Computed values

Crystal; Space group; System; Method; Remark; Result
In4Sb3Se; I-42m; -; r2SCAN; -; "lattice constant a 6.569 Å; lattice parameter c 13.01 Å; density ρ 5.344 g/cm^3; mean NN distance 2.811 Å; mean bond length at the Sb site for 4-fold coordination 2.852 Å"
NiSnF6; R-3; -; N12-SX; -; total magnetic moment per atom 0.25 μB/atom
TaWRu4Rh2; P4/mmm; -; HSE06; doubtful: it includes the strain energy of another functional's geometry; enthalpy of formation -0.32 eV per atom
MgHfIrIn; F-43m; -; r2SCAN; -; me* 1.04 mₑ
Cu2CdSnS2Te2; Fmm2; P = 1 GPa; HSE06; -; computed bandgap 0.59 eV
TiW2N3; P6_3mc; -; PBEsol; -; average DOS within approximately ±0.4 eV of the Fermi level 0.528 states/eV per atom
Ti6AgTe2; P-62m; -; PBEsol; -; V/N 17.9 Å³ per atom
TiNb2; Cmcm; -; r2SCAN; -; "lattice constant a 3.342 Å; unit-cell edge length b 13.09 Å; lattice parameter c 4.841 Å; density ρ 7.327 g/cm^3; mean NN distance 2.712 Å"
AcCuTeO6; P312; +1.2% shear strain between [11-20] and [0001]; MACE-MPA-0 (machine-learned potential); -; min. optical phonon freq. at Γ (imag. as negative) 89.60 cm^-1
Rh8PdPt; P4/m; -; MACE-MPA-0 (machine-learned potential); -; enthalpy of formation 0.02 eV per atom
ordered Ca0.5Sr0.5S0.5Te0.5; R3m; -; optPBE-vdW; without LO-TO splitting; top zone-centre optical mode 212 cm^-1
A15 Ta3Au; -; [001] axis strained uniaxially by -0.5%; r2SCAN; -; min. optical phonon freq. at Γ (imag. as negative) 75.80 cm^-1
Nb3Mn2Pd; P4/mmm; -; BLYP; -; V/N 15.8 Å³ per atom
CsMg4P3; P4/mmm; -; LDA; -; hole effective mass (harmonic mean over directions) 0.650 mₑ
RuPdGa2; P4/mmm; -; HSE06; doubtful; mean Fermi speed 7.625 10⁵ m/s
BaSr2Ca2O5; C2/m; -; LDA; -; computed smallest direct gap 2.796 eV